{"formula": "MnAgTl2Br6", "sg": "R-3", "xc": "r²SCAN+U+rVV10", "DOS at E_F with SOC [per eV per atom]": 0.15}
{"formula": "Ir6Ca3P5", "sg": "Pmmn", "xc": "DFT-r2SCAN", "DOS at E_F with SOC [per eV per atom]": 0.32, "cohesion energy calculated with SO coupling [eV per atom]": 5.28}
{"formula": "Au5Ge2Bi2", "sg": "C2/m", "xc": "DFT-r2SCAN", "DOS at E_F with SOC [per eV per atom]": 0.34}
{"formula": "GaZnAu2", "sg": "C2/c", "xc": "DFT-r2SCAN", "DOS at E_F with SOC [per eV per atom]": 0.28}
{"formula": "Sn2Au2Ag", "sg": "Immm", "xc": "DFT-r2SCAN", "DOS at E_F with SOC [per eV per atom]": 0.38}
{"formula": "Ga5Pt4La2", "sg": "Fmmm", "xc": "DFT-r2SCAN", "DOS at E_F with SOC [per eV per atom]": 0.31}
{"formula": "OsFeRbP2", "sg": "I-4m2", "xc": "DFT-r2SCAN", "DOS at E_F with SOC [per eV per atom]": 0.47, "cohesion energy calculated with SO coupling [eV per atom]": 4.46}
{"formula": "W2ZrB4", "sg": "Immm", "xc": "DFT-r2SCAN", "DOS at E_F with SOC [per eV per atom]": 0.28, "cohesion energy calculated with SO coupling [eV per atom]": 7.11}
{"formula": "Cu2Pt5Si", "sg": "Pbam", "xc": "DFT-r2SCAN", "DOS at E_F with SOC [per eV per atom]": 0.55, "cohesion energy calculated with SO coupling [eV per atom]": 5.11}
{"formula": "InTi3Hf2", "sg": "Pmc2_1", "xc": "DFT-r2SCAN", "DOS at E_F with SOC [per eV per atom]": 0.86}
{"formula": "HfNb2Ga4", "sg": "I4/mmm", "xc": "DFT-r2SCAN", "DOS at E_F with SOC [per eV per atom]": 0.22}
{"formula": "Nb2GaTe4", "sg": "C2/m", "xc": "r²SCAN+rVV10", "DOS at E_F with SOC [per eV per atom]": 0.37}
{"formula": "La6Mg5Sn", "sg": "Cmmm", "xc": "DFT-r2SCAN", "DOS at E_F with SOC [per eV per atom]": 1.02}
{"formula": "Ir7Mg4Si6", "sg": "Im-3m", "xc": "DFT-r2SCAN", "DOS at E_F with SOC [per eV per atom]": 0.43, "cohesion energy calculated with SO coupling [eV per atom]": 5.33}
{"formula": "AmCuCs2Br6", "sg": "Fm-3m", "xc": "r²SCAN+rVV10", "DOS at E_F with SOC [per eV per atom]": 0.40}
{"formula": "SnLaSb3", "sg": "Pbcm", "xc": "r²SCAN+rVV10", "DOS at E_F with SOC [per eV per atom]": 0.38}
{"formula": "Zn2PtPdLa", "sg": "Imm2", "xc": "DFT-r2SCAN", "DOS at E_F with SOC [per eV per atom]": 0.49}
{"formula": "Sn2GaBa", "sg": "P2_1/m", "xc": "DFT-r2SCAN", "DOS at E_F with SOC [per eV per atom]": 0.25}
{"formula": "AuIrHf2", "sg": "P4/mmm", "xc": "DFT-r2SCAN", "DOS at E_F with SOC [per eV per atom]": 0.69}
{"formula": "AgEuRaS3", "sg": "C2/m", "xc": "r²SCAN+rVV10", "DOS at E_F with SOC [per eV per atom]": 0.68}
{"formula": "SnIrMg2", "sg": "P6_3/mmc", "xc": "DFT-r2SCAN", "DOS at E_F with SOC [per eV per atom]": 0.39}
{"formula": "Sn2ZnHo", "sg": "P4/nmm", "xc": "DFT-r2SCAN", "DOS at E_F with SOC [per eV per atom]": 0.39}
{"formula": "ZnIr5V4", "sg": "P4/mmm", "xc": "DFT-r2SCAN", "DOS at E_F with SOC [per eV per atom]": 0.67, "cohesion energy calculated with SO coupling [eV per atom]": 5.72}
{"formula": "SnRhHf", "sg": "P-62m", "xc": "DFT-r2SCAN", "DOS at E_F with SOC [per eV per atom]": 0.25}
{"formula": "Au3CaSb2", "sg": "Immm", "xc": "DFT-r2SCAN", "DOS at E_F with SOC [per eV per atom]": 0.28}
{"formula": "La6SbTe3S2", "sg": "C2/m", "xc": "r²SCAN+rVV10", "DOS at E_F with SOC [per eV per atom]": 0.48}
{"formula": "SnPdNiLaSb", "sg": "P4/nmm", "xc": "DFT-r2SCAN", "DOS at E_F with SOC [per eV per atom]": 0.42}
{"formula": "Hf4YN6", "sg": "Cmcm", "xc": "DFT-r2SCAN", "DOS at E_F with SOC [per eV per atom]": 0.10, "cohesion energy calculated with SO coupling [eV per atom]": 7.14}
{"formula": "AuSb", "sg": "Cm", "xc": "DFT-r2SCAN", "DOS at E_F with SOC [per eV per atom]": 0.34}
{"formula": "Fe5TaTi6", "sg": "Immm", "xc": "DFT-r2SCAN", "DOS at E_F with SOC [per eV per atom]": 0.82, "cohesion energy calculated with SO coupling [eV per atom]": 4.94}
{"formula": "InPt2Ba3", "sg": "P2_1/c", "xc": "DFT-r2SCAN", "DOS at E_F with SOC [per eV per atom]": 0.54}
{"formula": "Al8Pt3La3", "sg": "C2/m", "xc": "DFT-r2SCAN", "DOS at E_F with SOC [per eV per atom]": 0.44, "cohesion energy calculated with SO coupling [eV per atom]": 4.84}